First-principles data

## La12NaO24Sn2V (space group P1, triclinic)
DFT-r2SCAN results
total magnetic moment per atom: 0.00 μ_B/atom

## BaO8TeV2 (space group P21/c, monoclinic)
DFT-r2SCAN results
volumetric mass density: 4.55 g cm⁻³
energy relative to competing phases: 3 meV atom⁻¹
atomisation energy per atom: 5.43 eV atom⁻¹

## orthorhombic ZnSnN2 (space group Pna21)
DFT-PBEsol results
volumetric mass density: 6.58 g cm⁻³
energy relative to competing phases: -46 meV atom⁻¹

## GeSi3 (space group R-3m)
r²SCAN+rVV10 results
bulk modulus: 92 GPa

## Cs2Li4NaSbTe2 (space group P4/nmm, tetragonal), (100) surface
HSE06, as a correction to r²SCAN+rVV10 results
remark: a learned potential puts a cut that couldn't be used 0.23 J/m² lower
IP_HSE06: 3.45 eV
E_vac − E_CBM (HSE06, most stable face): 1.66 eV

## BCd4H4I7 (space group P3m1, trigonal)
r²SCAN+rVV10 results
V/N: 26.6 A^3/atom

## La23CmCu24Bi32 (space group I-4, tetragonal)
r²SCAN+rVV10 results
rigidity modulus: 47 GPa
elastic modulus (E): 116 GPa

## Hf6C5H (space group C2/m, monoclinic), without spin polarization
DFT-r2SCAN results
V/N: 12.5 A^3/atom

## Ni4PrRu (space group Cmmm, orthorhombic), interstitial H atom
DFT-r2SCAN results
remark: 4f moments left out
binding energy Eb of one inserted H atom: 0.05 eV
volume change on inserting one H atom: 2.9 Å3
H-induced change in net cell magnetic moment (one atom added): -0.41 Bohr magnetons

## CrO8SiTe (space group C2221, orthorhombic), (010) surface
HSE06, as a correction to r²SCAN+rVV10 results
IP_HSE06: 9.81 eV
E_vac − E_CBM (HSE06, most stable face): 6.30 eV

## Zn2PBr (space group I-42d)
DFT-HSE06 results
V/N: 24.0 A^3/atom

## AlKLa2Se5 (space group I4/mcm, tetragonal)
DFT-r2SCAN results
volumetric mass density: 4.93 g cm⁻³
energy relative to competing phases: 49 meV atom⁻¹
atomisation energy per atom: 4.63 eV atom⁻¹

## TiCrC2 (space group R-3m)
DFT-r2SCAN results
V/N: 9.4 A^3/atom

## Al5Co3Ni2 (space group R-3m, rhombohedral), (11-20) surface
RPBE results
H adsorption energy (RPBE): -0.49 eV
N adsorption energy (RPBE): -0.14 eV
RPBE adsorption energy difference E_ads(H) − E_ads(N): -0.35 eV

## Y2NiHfO6 (space group P21/c), (010) surface
r²SCAN+U results
surface energy: 1.50 J/m^2

## K2Mo3S4 (space group R-3, rhombohedral)
DFT-r2SCAN results
rigidity modulus: 8 GPa
elastic modulus (E): 22 GPa

## CuErGe (space group P63mc, hexagonal)
DFT-r2SCAN results
remark: 4f moments left out
total magnetic moment per atom: 0.00 μ_B/atom

## CuReO4 (space group Pnma), (101) surface
r²SCAN+U+rVV10 results
surface energy: 0.46 J/m^2

## GaO3Si (space group P-31m, trigonal)
DFT-r2SCAN results
total magnetic moment per atom: 0.00 μ_B/atom

## C8CsTe (space group P-1, triclinic)
r²SCAN+rVV10 results
rigidity modulus: 48 GPa
elastic modulus (E): 117 GPa

## Ir4MgNiZn2 (space group Pmn21, orthorhombic)
DFT-r2SCAN results
V/N: 13.7 A^3/atom

## As3HfO16Sc3Si (space group P-4m2, tetragonal), (210) surface
DFT-r2SCAN results
surface energy: 1.01 J/m^2

## ClCrTb8Te13 (space group Cmc21, orthorhombic)
DFT-r2SCAN results
bulk modulus: 60 GPa

## ordered Mg0.5Zn0.5O (space group Cmmm, orthorhombic)
DFT-r2SCAN results
r2SCAN high-frequency relative permittivity: 3.29